Relaxed structures from a DFT study of an ordered monolayer of the thiol C8H18S (R-SH → RS* + H*, R = octyl, H* on a surface anion) on bare anatase TiO2(101)

They can include metastable forms, forms that only their symmetry keeps from distorting, and reference structures, such as a clean host or a free molecule. Many lattices were held, and may come from another functional. Learned potentials proposed many of the starting structures, and made any amorphous part.

A slab (16 C, 36 H, 32 O, 2 S and 16 Ti atoms), relaxed in rev-vdW-DF2 with the first 12 atoms held:
102
Lattice="1.8875 5.1237 0 -7.5501 0 0 0 0 42" pbc="T T F"
O -3.777 1.525 1
O -0.002 1.525 1
O -5.664 3.627 1.66
O -1.889 3.627 1.66
Ti -3.776 3.12 1.878
Ti -0.001 3.12 1.878
Ti -3.777 0.345 2.408
Ti -0.002 0.345 2.408
O -3.777 5.083 2.402
O -0.002 5.083 2.402
O -3.776 2.171 3.378
O -0.001 2.171 3.378
O -5.664 5.032 4.476
O -1.888 5.034 4.469
Ti -3.779 1.662 5.339
Ti -0.002 1.651 5.338
O -5.668 2.066 5.394
O -1.89 2.067 5.393
O -3.779 3.564 5.975
O -0.003 3.566 5.979
Ti -1.888 3.949 6.031
Ti -5.668 3.944 6.052
O -3.786 0.618 6.886
O -0.003 0.615 6.891
O -5.667 3.519 8.031
O -1.897 3.527 8.008
Ti -3.789 0.197 8.862
Ti -0.009 0.178 8.862
O -5.675 0.574 8.939
O -1.897 0.582 8.915
O -3.787 2.071 9.519
O -0.009 2.073 9.517
Ti -5.677 2.468 9.616
Ti -1.893 2.477 9.551
O -5.685 4.243 10.437
O -1.895 4.238 10.422
O -1.896 1.994 11.51
O -5.671 1.993 11.575
Ti -5.678 3.814 12.468
Ti -1.909 3.832 12.456
O -3.792 4.238 12.466
O -0.018 4.207 12.475
Ti -1.901 1.052 13.023
Ti -5.682 1.031 13.159
O -3.772 0.539 13.264
O -0.035 0.544 13.292
O -1.923 2.66 13.912
O -5.686 2.713 13.959
H 0.249 3.182 15.415
S -5.628 0.077 15.678
H -4.397 2.125 16.019
H -6.669 0.864 16.079
H -3.39 0.654 16.161
C -4.344 1.117 16.461
S -0.379 3.149 16.62
H -1.048 0.042 17.177
H -5.676 3.725 17.32
C 0.873 4.123 17.54
C -4.502 1.125 17.976
H -5.528 1.448 18.235
H -3.593 3.066 18.29
H -4.4 0.09 18.355
H -2.463 1.72 18.427
C -3.494 2.034 18.68
C 0.601 4.093 19.04
H -0.441 4.404 19.241
H -0.437 0.92 19.423
H 0.693 3.056 19.416
H -4.943 4.717 19.567
C 1.565 5.009 19.8
C -3.683 2.028 20.196
H -4.727 2.308 20.436
H -3.557 0.994 20.575
H -2.861 3.992 20.574
H -1.683 2.682 20.704
C -2.728 2.956 20.944
C 1.36 4.992 21.315
H -1.574 0.143 21.548
H 0.277 1.839 21.69
H -6.057 3.958 21.69
H -6.081 0.54 21.808
C -7.127 0.805 22.06
C -2.928 2.932 22.459
H -3.976 3.198 22.695
H -2.789 1.897 22.83
H -2.13 4.901 22.848
H -0.939 3.603 22.971
C -1.984 3.866 23.215
C 0.249 0.785 23.579
H -0.798 1.041 23.835
H -6.521 2.768 23.935
H -5.309 1.489 24.033
H -5.256 4.878 23.954
C -6.351 1.739 24.305
C -2.189 3.824 24.728
H -3.216 4.118 24.997
H -2.025 2.806 25.12
H -1.497 4.502 25.255
C -6.505 1.713 25.825
H 0.026 2.001 26.128
H -6.312 0.705 26.227
H -5.802 2.406 26.314
